CdSn2O2Br2 in C2/m, sheet, 2 layers by rVV10 -> E_vac − E_CBM 3.89 eV
K2CuVS4 (100) in #70, thickness t = 4.0 Å by HSEsol -> E_vac − E_CBM 3.52 eV
SnPo (110) in #216, thickness t = 10.2 Å by DFT (PBEsol) -> E_vac − E_CBM 4.26 eV
LiCl2 in P-1, (100) surface, 10.5 Å film by HISS -> E_vac − E_CBM 3.60 eV
RbNa2TaSe4 (100) in #121, thickness t = 7.5 Å by DFT (PBEsol) -> E_vac − E_CBM 3.63 eV
LaOAt, two-dimensional (2D) nanosheet by hybrid DFT (HSE06) -> E_vac − E_CBM 2.19 eV
NaRuBi2O6 (001) in #14, thickness t = 12.0 Å by hybrid DFT (HSE06) (remark: not the ground state) -> E_vac − E_CBM 3.65 eV
InAlO3, (100) film, about 10 Å thick (on the ordered crystal's own axes) by HISS -> E_vac − E_CBM 4.18 eV
ZrSeTe, two-dimensional (2D) nanosheet by hybrid DFT (HSE06) (remark: doubtful) -> E_vac − E_CBM 4.72 eV
Sn2PtS5Se, neutral Sn vacancy (next to 5 S and 1 Se) in a sheet, 27-atom cell by hybrid DFT (HSE06) -> E_vac − E_CBM 5.44 eV
TlHF2 (100) in #140, thickness t = 11.7 Å by hybrid DFT (HSE06) -> E_vac − E_CBM 2.84 eV
orthorhombic CsO4I in Pnma, (001) surface, 14.4 Å film by r2SCAN+rVV10 -> E_vac − E_CBM 4.24 eV
matlockite-type BaFI (100), thickness t = 9.2 Å by DFT (r2SCAN) -> E_vac − E_CBM 0.98 eV
Zr2PtSi2 (100) in #127, thickness t = 6.3 Å by HISS+SOC -> E_vac − E_CBM 3.69 eV
Ag3PSe4 (100) in #31, thickness t = 7.8 Å by DFT (PBEsol) -> E_vac − E_CBM 4.05 eV
Na2CrF4 (010) in #14, thickness t = 9.4 Å by DFT (PBEsol) -> E_vac − E_CBM 1.58 eV
SrTl2O2 in #166, two-dimensional (2D) nanosheet, 1-layer slab by r2SCAN+D3(BJ) -> E_vac − E_CBM 2.67 eV
BeGeSb2 (110) in #122, thickness t = 8.2 Å by r2SCAN+D3(BJ) -> E_vac − E_CBM 4.70 eV
CaCdPH (11-20) in #186, thickness t = 10.5 Å by r2SCAN+D3(BJ)-ATM -> E_vac − E_CBM 2.79 eV
La2OSe2 (100) in #36, thickness t = 4.2 Å by hybrid DFT (HSE06) -> E_vac − E_CBM 2.76 eV
Cd2Hg2STe3 (11-20) in #160, thickness t = 9.0 Å by DFT (PBEsol) -> E_vac − E_CBM 4.29 eV
B2CS in I-42d, (110) surface, 5.8 Å film by HSEsol -> E_vac − E_CBM 3.99 eV
YAgSnTe3 (100) in #11, thickness t = 8.5 Å by vdW-DF2 -> E_vac − E_CBM 4.00 eV
CdAlSbSe (11-20) in #160, thickness t = 10.8 Å by hybrid DFT (HSE06) -> E_vac − E_CBM 3.71 eV